Calculated properties

Rb2Na3InBr6 (space group C2/m); r2SCAN+rVV10; electron occupation of the 4p subshell per rubidium atom: 6.0; normalized first moment of the occupied Rb 4p projected density of states about the VBM: -10.19 eV; electron occupation of the 5s subshell per indium atom: 1.9; normalized first moment of the occupied In 5s projected density of states about the VBM: -2.43 eV; electron occupation of the 5p subshell per indium atom: 0.9; electron occupation of the 4p subshell per bromine atom: 5.7
RbSr2IO6 (space group R-3); DFT (r2SCAN); electron occupation of the 4p subshell per rubidium atom: 5.9; normalized first moment of the occupied Rb 4p projected density of states about the VBM: -9.05 eV; electron occupation of the 5p subshell per iodine atom: 1.4; normalized first moment of the occupied I 5p projected density of states about the VBM: -5.50 eV; electron occupation of the 2p subshell per oxygen atom: 5.1; normalized first moment of the occupied O 2p projected density of states about the VBM: -1.83 eV
ScRhPtIn (space group I-4m2); DFT (r2SCAN); electron occupation of the 3d subshell per scandium atom: 1.8; occupied Sc 3d band center relative to the Fermi level: -2.85 eV; electron occupation of the 4d subshell per rhodium atom: 8.5; occupied Rh 4d band center relative to the Fermi level: -2.49 eV; electron occupation of the 5d subshell per platinum atom: 9.0; occupied Pt 5d band center relative to the Fermi level: -3.84 eV
Ag3TiTe4 (space group P-43m); r2SCAN+rVV10; electron occupation of the 5p subshell per tellurium atom: 4.5; occupied Te 5p band center relative to the Fermi level: -2.15 eV